Simulation summary

Q: What does DFT-HSE06 give for hexagonal KBC in No. 194?
A: The V/N is 11.5 A^3/atom.

Q: What does rVV10 give for triclinic CaVBr5Cl in No. 1?
A: The V/N is 29.4 A^3/atom.